Q: What does LAK give for Ag2Zn4AlGaO8 [Amm2] (remark: doubtful)?
A: The directional harmonic mean hole mass ⟨1/mh*⟩⁻¹ is 2.811 m_0.

Task: estimate the DFT-PBEsol result for Si3GeO8 [P21212].
Answer: directional harmonic mean hole mass ⟨1/mh*⟩⁻¹ 2.846 m_0 and alloy formation enthalpy from the P212121 parent compounds SiO2 and GeO2 9.138 meV per atom

Task: estimate the DFT-HSE06 result for Pb2SnSTeSe [Cm] (remark: doubtful).
Answer: directional harmonic mean hole mass ⟨1/mh*⟩⁻¹ 0.147 m_0

Task: estimate the SCAN+rVV10 result for MgY2Te4 [C2/m].
Answer: directional harmonic mean hole mass ⟨1/mh*⟩⁻¹ 0.387 m_0

Task: estimate the DFT-r2SCAN result for BaSr2Si3O9 [R3m] (remark: doubtful: two programs disagree under PBEsol).
Answer: directional harmonic mean hole mass ⟨1/mh*⟩⁻¹ 1.583 m_0

Task: estimate the r2SCAN+D4 result for Sr2Bi2O2Te3 [C2/m] (remark: doubtful).
Answer: directional harmonic mean hole mass ⟨1/mh*⟩⁻¹ 0.421 m_0

Task: estimate the rVV10 result for SrCdAsI [R-3m].
Answer: directional harmonic mean hole mass ⟨1/mh*⟩⁻¹ 0.264 m_0, GH 13.72 GPa, E_Hill 35.09 GPa, elastic constant C11 56.79 GPa and elastic constant C12 19.49 GPa

Q: What does vdW-DF-C09 give for Na2CdBr2Cl2 [Cmmm] (remark: doubtful)?
A: The directional harmonic mean hole mass ⟨1/mh*⟩⁻¹ is 1.072 m_0.

Task: estimate the PBEsol+D3(BJ) result for a sheet of Ga2TeSe [C2/m] (2 layers).
Answer: directional harmonic mean hole mass ⟨1/mh*⟩⁻¹ 1.756 m_0

Q: What does mBEEF give for Al3PAs2 [P63mc]?
A: The directional harmonic mean hole mass ⟨1/mh*⟩⁻¹ is 0.366 m_0.

Task: estimate the DFT-PBEsol result for NaAlPH [Cmc21].
Answer: directional harmonic mean hole mass ⟨1/mh*⟩⁻¹ 0.746 m_0

Q: What does DFT (LDA) give for Ba2SiTe4 [Ama2] (remark: doubtful)?
A: The directional harmonic mean hole mass ⟨1/mh*⟩⁻¹ is 1.519 m_0.

Q: What does DFT-PBEsol give for K2CeCuAgS4 [Cm] (remark: doubtful)?
A: The directional harmonic mean hole mass ⟨1/mh*⟩⁻¹ is 1.096 m_0.

Q: What does DFT-r2SCAN give for Ga4B2N4AsP [Cm] (remark: doubtful)?
A: The directional harmonic mean hole mass ⟨1/mh*⟩⁻¹ is 0.313 m_0.

Q: What does DFT-r2SCAN give for MnAuO3 [P21/m] (remark: not the ground state)?
A: The directional harmonic mean hole mass ⟨1/mh*⟩⁻¹ is 2.157 m_0 and the highest spin moment of any atom is 3.387 μ_B.

Q: What does DFT-r2SCAN give for rock-salt barium polonide?
A: The directional harmonic mean hole mass ⟨1/mh*⟩⁻¹ is 0.347 m_0.

Task: estimate the DFT-PBEsol result for scheelite-type lutetium vanadate [I41/a].
Answer: directional harmonic mean hole mass ⟨1/mh*⟩⁻¹ 2.005 m_0

Q: What does DFT (LDA) give for calcium zirconium trioxide (CaZrO3) [Cmcm]?
A: The directional harmonic mean hole mass ⟨1/mh*⟩⁻¹ is 0.950 m_0.

Q: What does DFT-r2SCAN give for Zn2CdHgTe4 [I-42m]?
A: The directional harmonic mean hole mass ⟨1/mh*⟩⁻¹ is 0.167 m_0.

Task: estimate the DFT-r2SCAN result for SiGe3O8 [P21212].
Answer: directional harmonic mean hole mass ⟨1/mh*⟩⁻¹ 2.829 m_0 and alloy formation enthalpy from the P212121 parent compounds SiO2 and GeO2 9.563 meV per atom

Q: What does r2SCAN+rVV10 give for a sheet of HfS2 [R-3m] (1 layer)?
A: The directional harmonic mean hole mass ⟨1/mh*⟩⁻¹ is 0.266 m_0.

Task: estimate the DFT (LDA) result for Hf2ZrS3Se3 [R3] (remark: doubtful: the gap is so narrow that the bands may be inverted).
Answer: directional harmonic mean hole mass ⟨1/mh*⟩⁻¹ 0.284 m_0

Task: estimate the HISS result for Na7Ag5Sb4O16 [P2].
Answer: directional harmonic mean hole mass ⟨1/mh*⟩⁻¹ 1.660 m_0

Q: What does BEEF-vdW give for Sc2Sb2SeS5 [Pm]?
A: The directional harmonic mean hole mass ⟨1/mh*⟩⁻¹ is 0.867 m_0 and the alloy formation enthalpy from the P21/m parent compounds ScSbSe3 and ScSbS3 is -0.081 meV per atom.

Task: estimate the DFT-r2SCAN result for KPbF2Br [Cmcm].
Answer: directional harmonic mean hole mass ⟨1/mh*⟩⁻¹ 2.097 m_0

Task: estimate the OFR2 result for Sc2SbAsS6 [Pm].
Answer: directional harmonic mean hole mass ⟨1/mh*⟩⁻¹ 0.806 m_0

Q: What does r2SCAN+D3(BJ)-ATM give for a 2D form of YZnPS [R-3m] (1 monolayer)?
A: The directional harmonic mean hole mass ⟨1/mh*⟩⁻¹ is 0.227 m_0.

Q: What does r2SCAN+D3(BJ) give for Sr2ZnO2I2 [I4/mmm]?
A: The directional harmonic mean hole mass ⟨1/mh*⟩⁻¹ is 0.740 m_0.

Q: What does r2SCAN+D3(BJ)-ATM give for ScOBr [Pmmn]?
A: The directional harmonic mean hole mass ⟨1/mh*⟩⁻¹ is 1.599 m_0.

Task: estimate the DFT-PBEsol result for Tl4NiPtBr8 [I4/mmm] (remark: doubtful).
Answer: directional harmonic mean hole mass ⟨1/mh*⟩⁻¹ 1.366 m_0

Q: What does N12 give for CsRbHOCl [Cm] (remark: doubtful)?
A: The directional harmonic mean hole mass ⟨1/mh*⟩⁻¹ is 2.502 m_0.

Task: estimate the vdW-DF-cx result for HfSnS4 [Pmc21] (remark: doubtful: the gap is so narrow that the bands may be inverted).
Answer: directional harmonic mean hole mass ⟨1/mh*⟩⁻¹ 0.863 m_0